Simulation summary

A surface Ru atom (bonded to H, 6 Al and 4 Ru; level with the adsorbate-free surface's top heavy atom; one of 2 alike) beside reacted SiH4 (split into SiH2 (on Ru) and 2 × H (on Ru)) on bare RuAl(110) (coverage 1.00 per nm²) was studied in RPBE ΔSCF on r2SCAN+rVV10 geometries (remark: its lab check passed, but had no case like this; other products may be lower), where its Ru 3d5/2 binding energy shift relative to the substrate peak equals -0.02 eV.